First-principles data

At the r2SCAN+rVV10 level, NbW3 (P2/m) shows a volume of 16 Å³ per atom. According to MACE-MPA-0 (machine-learned potential), TlSbSn2O6 (Amm2) has an energy of formation of -1.5 eV per atom.